DFT results

Q: What does LAK on r2SCAN geometries give for an O atom (bonded to 2 Ga and 1 Zn; to 3 Ga and 1 Zn without the defect; 3.08 Å from the defect) at interstitial H (charge -1; as a hydroxyl; nearest metals Ga at 2.2 Å, Ga at 2.7 Å, Ga at 2.7 Å, Ga at 2.8 Å and In at 3.0 Å) in In-Ga-Zn oxide (amorphous, 1:4:1 metal atomic ratio) (remark: such values missed their lab check; a learned potential made the glass; metals trap two of the electrons, and in HSE06 such forms are almost never as stable as charge +1; includes a lasting rearrangement of the glass)?
A: The oxygen-17 quadrupolar coupling C_Q is -3.04 MHz.

Q: What does r2SCAN with semicore states give for an O atom (bonded to 1 Ga and 2 Zn at 1.82 to 1.96 Å) (the higher in coupling of 2 such) in amorphous Ga-Zn-O with Ga:Zn = 1:2 (quenched structure 5, no defects) (remark: such values missed their lab check; a learned potential made the glass)?
A: The oxygen-17 quadrupolar coupling C_Q is 5.01 MHz.